Computed values

When HfZrCu2Ga2 [No. 187] (+0.5% uniaxial strain along [0001]) is calculated with DFT-r2SCAN, the average Poisson strain is -0.153 %.

We ran HSE06+D3(BJ) on C16H8S3 [No. 19] and found that its electron effective mass m* is 3.66 m₀.

We ran MACE-MPA-0 (machine-learned potential) on Co2AuSn [No. 123] and found that its softest optical mode frequency at q = 0 (negative if unstable) is 70.25 cm-1.

When ZrNbSi [No. 189] is calculated with DFT-r2SCAN, the density is 6.498 g/cm3, the mean nearest-neighbor separation is 2.700 Å, the unit-cell parameter a is 7.089 Å, the lattice parameter c is 3.738 Å and the average distance from the Nb site to its 12 nearest neighbors is 2.951 Å.

We ran r2SCAN+rVV10 on CrAs2Se6 [No. 146] (+0.8% biaxial strain in the (0001) plane) and found that its density of electronic states g(E) within roughly 0.2 eV on either side of the Fermi level is 0.569 states/eV per atom, its spin polarization near the Fermi level is 75.37 %, its max. atomic spin moment ms is 2.935 μB, its strain-induced change in total energy is 0.557 meV atom⁻¹ and its mean biaxial stress (tension positive) is 0.504 GPa.

When Lu2CCl2 [R-3m] (+2% uniaxial strain along [1-100]) is calculated with rev-vdW-DF2 (remark: doubtful), the electron effective mass m* is 0.45 m₀.

We ran DFT-r2SCAN on MnNi2 [C2/m] (+0.75% uniaxial strain along [010]) and found that its volume per atom is 11.4 Å3/atom.

We ran r2SCAN+D3(BJ) on C10H8I2N2Pt [C2/c] (at 6 GPa) and found that its distance from nitrogen to the furthest atom in its first coordination sphere is 1.355 Å and its volume strain εV is -19.72 %.

When Ru2NiCuAl2 [No. 99] is calculated with MACE-MPA-0 (machine-learned potential) (remark: without LO-TO splitting), the top zone-centre optical mode is 348 cm-1.

When NiHgC6N6 [No. 225] (on the lattice of NiZnC6N6) is calculated with DFT-PBEsol, the C11 is 166.2 GPa, the C12 is 69.98 GPa and the C44 is -10.08 GPa.

We ran LMBJ on CsSiH [P21/m] and found that its electron effective mass m* is 0.39 m₀.

When C20H18N4 [No. 2] is calculated with PET-MAD-S 1.6+D3(BJ) (machine-learned potential), the ΔHf is 0.00 eV per atom.

When LaB4C4 [No. 187] is calculated with PBEsol+D3(BJ), the calculated E_gap is 0.00 eV.

When Pb6GeSi5 [No. 156] is calculated with DFT-r2SCAN, the ΔHf is 0.37 eV per atom.

When BaRh3Ge2 [P6/mmm] is calculated with DFT-PBEsol, the volume per atom is 17.9 Å3/atom.

When Ba3SrSn2O8 [Amm2] is calculated with LAK (remark: doubtful: it includes the strain energy of another functional's geometry), the ΔHf is -2.69 eV per atom.